Calculated properties

Q: What does r2SCAN give for a neutral Pd vacancy in Ag2PdO2 (space group Immm) (35-atom cell, from the pure elements)?
A: The formation energy E_f is 1.7 eV.

Q: What does MACE-MPA-0 (machine-learned potential) give for a neutral V_P center in rhombohedral Nb3CP2 (space group R32) (vs. pure elements, 24 atoms/cell)?
A: The formation energy E_f is 2.7 eV.

Q: What does r2SCAN give for a neutral Si_Sn center (site 2 of 4) in monoclinic Sn2GeSi5 (space group Cm) (vs. pure elements, 48 atoms/cell) (remark: doubtful: it includes the strain energy of another functional's geometry)?
A: The formation energy E_f is -0.5 eV.

Q: What does MACE-MPA-0 (machine-learned potential) give for a neutral Ga interstitial in In2ScGaO6 (space group R3) (40-atom cell, from the pure elements)?
A: The formation energy E_f is 3.1 eV.

Task: estimate the LDA result for a neutral C_i center in D023 Al3Zr (space group I4/mmm) (Al-rich case, periodic cell with 40 atoms) (remark: doubtful: it includes the strain energy of another functional's geometry).
Answer: formation energy E_f 1.3 eV

Task: estimate the PBE result for a neutral Al_Cu center in tetragonal Al4CuMn (space group I422) (vs. pure elements, 24 atoms/cell).
Answer: formation energy E_f 1.0 eV

When Co (fcc, Fm-3m) is measured, the vacancy formation energy is 1.25 eV (polycrystal, 833 to 1333 K, inferred from quenched-in internal friction, attribution to single vacancies uncertain, quenching).
Q: What does MACE-MPA-0 (machine-learned potential) give for a neutral V_Co center in cubic Co (space group Fm-3m) (vs. pure elements, 27 atoms/cell)?
A: The formation energy E_f is 1.8 eV.

Q: What does MACE-MPA-0 (machine-learned potential) give for a neutral Pd-on-Ni antisite (next to 7 Ni and 5 Pd) in PdNi (space group C2/m) (24-atom cell, Ni-rich)?
A: The formation energy E_f is 0.0 eV.

Q: What does LDA give for a neutral V_Ge center (next to 4 Si) in rhombohedral Ge3Si2 (space group R-3m) (Ge-rich case, periodic cell with 30 atoms) (remark: doubtful: it includes the strain energy of another functional's geometry)?
A: The formation energy E_f is 3.5 eV.

Q: What does SevenNet-l3i5 (machine-learned potential) give for a neutral V_As center (site 3 of 3) in orthorhombic AlBAs2 (space group I2_12_12_1) (vs. pure elements, 32 atoms/cell)?
A: The formation energy E_f is 2.6 eV.

Task: estimate the PET-MAD-S 1.6 (machine-learned potential) result for a neutral Cu_i center in monoclinic Si5C4Ge (space group Cm) (vs. pure elements, 30 atoms/cell).
Answer: formation energy E_f 4.1 eV

Q: What does SevenNet-0 (machine-learned potential) give for a neutral Te-on-Se antisite (site 1 of 2) in Ge6S3Se2Te (space group P3m1) (36-atom cell, from the pure elements) (remark: doubtful: it relaxed to a cell whose proportions differ from the given one's by over 8%)?
A: The formation energy E_f is 0.3 eV.

Q: What does PBE+D3(BJ) give for a neutral In vacancy in InGaS2 (space group P-6m2) (32-atom cell, from the pure elements)?
A: The formation energy E_f is 2.7 eV.

Q: What does MACE-MPA-0 (machine-learned potential) give for a neutral Hg_Se center in zincblende HgSe (space group F-43m) (Hg-rich case, periodic cell with 32 atoms)?
A: The formation energy E_f is 1.0 eV.

Q: What does MACE-MPA-0 (machine-learned potential) give for a neutral V_P center in orthorhombic AlInAsP (space group Pmm2) (vs. pure elements, 32 atoms/cell)?
A: The formation energy E_f is 2.6 eV.

Q: What does AM05 give for a neutral V_S center in tetragonal CuLi5O2S (space group P4/mmm) (vs. pure elements, 36 atoms/cell) (remark: doubtful: it includes the strain energy of another functional's geometry)?
A: The formation energy E_f is 4.7 eV.